According to B3LYP-D4/C-PCM with 12 explicit outer waters, the aqueous species Zr(OH)(H$_2$O)$_6$³⁺ (seven-coordinate pentagonal bipyramid, singlet spin state) (remark: a structure keeps a stray imaginary mode) has a mean Zr–O(hydroxido) bond length of 1.955 Å, a mean Zr–O(H2O) bond length of 2.236 Å, an average number of hydrogen bonds donated to outer-sphere water molecules of 12.5 and an avg. no. of H-bonds accepted from outer H₂O of 1.